Computed values

Compound  Symmetry  Functional  Result
thallium bismuth mercury telluride TlBiHgTe$_{3}$  Cmcm  r²SCAN+rVV10  field gradient's asymmetry (Tl) 0.07
intermetallic LaRhAu  P2$_{1}$/c  r2SCAN meta-GGA  field gradient's asymmetry (La) 0.79
intermetallic YPtSn  Pnma  r2SCAN meta-GGA  field gradient's asymmetry (Y) 0.05; field gradient Vzz (Pt) 10.7 ×10²¹ V/m²; field gradient's asymmetry (Pt) 0.39
Sr2RhIr2  Immm  r2SCAN meta-GGA  field gradient's asymmetry (Rh) 0.38
Ba2Pd3AuIn4  P-4m2  r2SCAN meta-GGA  field gradient's asymmetry (Ba) 0.26; field gradient Vzz (Au) 22.2 ×10²¹ V/m²; field gradient's asymmetry (Au) 0.00
thallium gold hafnium telluride TlAuHfTe$_{3}$  P2$_{1}$/m  r²SCAN+rVV10  field gradient's asymmetry (Tl) 0.28; field gradient Vzz (Au) 3.77 ×10²¹ V/m²; field gradient's asymmetry (Au) 0.72; quadrupole coupling size (Au) 49.8 MHz; highest NQR line (Au) 27.0 MHz
intermetallic CoPt$_{2}$Zn  Pmmm  r2SCAN meta-GGA  field gradient's asymmetry (Co) 0.61; field gradient Vzz (Pt) 19.3 ×10²¹ V/m²; field gradient's asymmetry (Pt) 0.02
intermetallic TaRh$_{2}$Pt$_{6}$  P4$_{2}$/mnm  r2SCAN meta-GGA  field gradient's asymmetry (Ta) 0.51; field gradient Vzz (Rh) -0.40 ×10²¹ V/m²; field gradient's asymmetry (Rh) 0.10